First-principles data

Crystal	Space group	System	Theory	Remark	Result
PdLaMgSi<sub>2</sub>	I-4m2, No. 119	neutral H<sub>i</sub> center, 25-atom cell	GGA-PBEsol	-	DOS near E<sub>F</sub> (about ±0.4 eV) 0.253 states/eV per atom
NbZr<sub>4</sub>HfN<sub>6</sub>	P3m1, No. 156	S<sub>N</sub> center (site 5 of 6), 1 in 18	r2SCAN+D3(BJ)	-	substitution energy 1.72 eV
Mo<sub>4</sub>TaS<sub>6</sub>Se<sub>4</sub>	Cm, No. 8	Bi<sub>Se</sub> center (site 2 of 4), 1 in 8	rVV10	-	substitution energy 1.95 eV
TiSTe	P2/m	sheet, 2 layers	rVV10	-	cleavage energy E<sub>cl</sub> 0.46 J m-2
Sn<sub>2</sub>TaTi<sub>3</sub>	P-3m1, No. 164	(10-10) surface, 4.0 Å film	vdW-DF-C09	-	DOS near E<sub>F</sub> (about ±0.2 eV) 1.615 states/eV per atom
CdMgSSe	Pm, No. 6	(010) surface, 10.4 Å film	HSE12	doubtful: it includes the strain energy of another functional's geometry	E<sub>surf</sub> 0.45 J m-2
AlGa<sub>3</sub>Ba	I4mm, No. 107	-	GGA-PBEsol	-	V/N 22.1 Å³/atom
Y3AuAl3Si2	P31m	neutral Al vacancy, 54-atom cell	TM	-	DOS near E<sub>F</sub> (about ±0.4 eV) 0.434 states/eV per atom